Q: What does HSE06 hybrid DFT give for Pb7Ni8SnI8O48 [C2]?
A: The calculated energy band gap is 1.9 eV.